Computed values

1. amorphous InGaZnO4 with a low mass density of 5.24 g cm⁻³, Ga atom (bonded to 5 O at 1.88 to 1.96 Å), pristine structure from quench run 2: r²SCAN with semicore states (remark: such values missed their lab check; a learned potential made the glass) quadrupole coupling C_Q of ⁷¹Ga 14.8 MHz